Computed values

monoclinic HfO2, Br_O, 3-fold Hf-coordinated O site, mean distance 2.08 Å, total magnetic moment 1 μB for q = 0 and 0 μB for q = -1
functional: DD-r2SCAN + one-dimensional multiphonon theory with HSE06 coupling
remark: near or past the s-wave limit, so it only shows fast capture; such values missed their lab check badly, and real capture can be far faster
direct non-radiative multiphonon capture cross-section for electrons at 300 K, defect initially in charge state 0: 7.5e-14 cm²